Computed values

Crystal, System, Theory, Height of Zr above the clean surface's top atoms [Å], Displacement of Zr from the lattice site [Å], Distance from Zr to the nearest Rh [Å], Distance from Zr to the nearest Si [Å], Bader charge of Zr [e], Largest displacement of a host atom [Å]
Zr in place of one Si atom 2.6 Å below the Si-terminated MnP-type RhSi(011) surface, axes b < a < c, rev-vdW-DF2, -2.20, 0.38, 2.49, 2.92, 1.61, 0.60